Task: estimate the non-SCC DFTB (tight binding) result for SiO2 (I41/amd).
Answer: ΔE relative to the rutile structure 148.7 meV per atom

Q: What does MACE-MPA-0 (machine-learned potential) give for rutile GeO2 (P42/mnm, No. 136) (started as Pnnm)?
A: The ΔE relative to the rutile structure is 0.000 meV per atom.

Q: What does LDA (VWN) give for rutile SnO2 (started as Pnnm) (remark: doubtful: it includes the strain energy of another functional's geometry)?
A: The ΔE relative to the rutile structure is 0.02 meV per atom.